DFT results

compound, system, method, remark, result
clean W(110), "C atom (in C5H15N2Si; bonded to 3 H and N; one of 4 alike) of reacted SiMe2(NMe2)2 (split into C5H15N2Si (on W) and CH3 (on W)), surface coverage 0.88 nm⁻²", PBEsol ΔSCF on r2SCAN+rVV10 geometries, "its lab check passed, but had no case like this; other products may be lower; the hole is probably overscreened in this small cell; a charge-transfer final state, so the main line may lie higher", "binding energy of the C 1s photoemission line (zero at the Fermi level, calibrated using one measured line) 286.05 eV"
clean Ir(111), "C atom (bonded to 3 H and Al) of intact adsorbed AlMe2Cl, surface coverage 0.98 nm⁻²", PBEsol ΔSCF on r2SCAN+rVV10 geometries, "its lab check passed, but had no case like this; partly dissociated, with a bond stretched by over 18%", "binding energy of the C 1s photoemission line (zero at the Fermi level, calibrated using one measured line) 282.96 eV"
α-cristobalite SiO2(101) with 2.4 OSiMe3 and 2.4 OH per nm², "C atom (in C4F6; bonded to 2 F and C) of reacted hexafluorobutadiene (turned into C5H3F6 (with CH3 from the slab, on Si)), coverage 0.61 per nm²", r2SCAN ΔSCF on r2SCAN+rVV10 geometries, "its lab check passed, but had no case like this; one of several forms of this termination; other products may be lower", carbon 1s ionisation energy referred to the adsorbate-free surface's vacuum level after calibration against a single measured line 294.46 eV
clean a-InGaZnO4 slab, "C atom (bonded to 3 F and C; C-F 1.33 to 1.39 Å, C-C 1.51 Å) of intact adsorbed hexafluoroacetylacetone (enol), surface coverage 0.86 nm⁻²", PBEsol ΔSCF on r2SCAN+rVV10 geometries, "its lab check passed, but had no case like this; one small patch, and a learned potential made the glass; at best metastable, as a reacted form is lower; a bond of the surface opens", carbon 1s ionisation energy referred to the adsorbate-free surface's vacuum level after calibration against a single measured line 297.88 eV
clean Co(0001), "C atom (in C2H5; bonded to 2 H and C, and to 3 Co of the surface) of reacted GaEt3 (split into C4H10Ga (on Co) and C2H5 (on Co)), surface coverage 1.19 nm⁻²", RPBE ΔSCF on r2SCAN+rVV10 geometries, "its lab check passed, but had no case like this; other products may be lower", "binding energy of the C 1s photoemission line (zero at the Fermi level, calibrated using one measured line) 284.03 eV"
Ru(0001) with one hcp-bound O atom per four top-layer Ru atoms (2×2 periodicity), "C atom (in C4H10Ga; bonded to 3 H and C; one of 2 alike) of reacted GaEt3 (split into C4H10Ga (on Ru) and C2H5 (on Ru)), surface coverage 0.99 nm⁻²", PBEsol ΔSCF on r2SCAN+rVV10 geometries, "its lab check passed, but had no case like this; other products may be lower", "binding energy of the C 1s photoemission line (zero at the Fermi level, calibrated using one measured line) 284.07 eV"
clean C54-TiSi2(001), "C atom (bonded to O and W, and to Ti of the surface) of intact adsorbed W(CO)6, surface coverage 0.64 nm⁻²", RPBE ΔSCF on r2SCAN+rVV10 geometries, "its lab check passed, but had no case like this; the thin slab distorts; the surface is metastable, as it has a lower form; at best metastable, as a reacted form is lower", "binding energy of the C 1s photoemission line (zero at the Fermi level, calibrated using one measured line) 285.43 eV"
clean Mo(110), "C atom (bonded to 2 H and 2 C) of intact adsorbed Si(nPr)Cl3, surface coverage 0.89 nm⁻²", RPBE ΔSCF on r2SCAN+rVV10 geometries, "its lab check passed, but had no case like this; at best metastable, as a reacted form is lower", "binding energy of the C 1s photoemission line (zero at the Fermi level, calibrated using one measured line) 285.34 eV"
"Si(100)-(2×1), with one Cl on each dimer atom", "C atom (in C4H10AlO; bonded to H, O and 2 C) of reacted AlMe2(OiPr) (split into C4H10AlClO (with Cl from the slab, with no bond to the surface) and CH3 (on Si)), coverage 0.85 per nm²", r2SCAN ΔSCF on r2SCAN+rVV10 geometries, "its lab check passed, but had no case like this; other products may be lower", carbon 1s ionisation energy referred to the adsorbate-free surface's vacuum level after calibration against a single measured line 291.15 eV
"bare cubic TaN(100), distorted", "C atom (bonded to O and Mo, and to 2 Ta of the surface; one of 2 alike) of intact adsorbed Mo(CO)6, coverage 0.65 per nm²", r2SCAN ΔSCF on r2SCAN+rVV10 geometries, "its lab check passed, but had no case like this; the thin slab distorts; the surface is metastable, as it has a lower form; the slab is probably too thin, so it may be 0.4 eV off", "binding energy of the C 1s photoemission line (zero at the Fermi level, calibrated using one measured line) 284.35 eV"
clean Rh(111), "C atom (in CH3; bonded to 3 H, and to 2 Rh of the surface) of reacted AlMe2Cl (split into CH3AlCl (on Rh) and CH3 (on Rh)), surface coverage 1.01 nm⁻²", PBEsol ΔSCF on r2SCAN+rVV10 geometries, "its lab check passed, but had no case like this; other products may be lower", "binding energy of the C 1s photoemission line (zero at the Fermi level, calibrated using one measured line) 283.90 eV"
"bare, unpassivated NiSi(010) (space group No. 62, Pnma setting, b shortest)", "C atom (bonded to H and 2 O, and to Si of the surface) of intact adsorbed HCOOH, surface coverage 0.89 nm⁻²", RPBE ΔSCF on r2SCAN+rVV10 geometries, "its lab check passed, but had no case like this; the thin slab distorts; the surface is metastable, as it has a lower form", "binding energy of the C 1s photoemission line (zero at the Fermi level, calibrated using one measured line) 286.70 eV"